Simulation summary

| formula | space group | case | theory | total nitrogen spin population [electrons] | total oxygen spin population [electrons] | total silicon spin population [electrons] | total vanadium spin population [electrons] |
|---|---|---|---|---|---|---|---|
| Si₂N₂O | Cmc2₁ | vanadium-on-Si substitution, charge state -2, total spin 3/2, approximate point group C1 | r²SCAN on HSE06 geometries | 0.23 | 0.08 | 0.12 | 2.57 |